DFT results

At the r2SCAN+SOC level, YCu4Zn2 (space group I4/mmm) (+1.5% (001) biaxial strain) shows a calculated band gap E_g of 0.0 eV.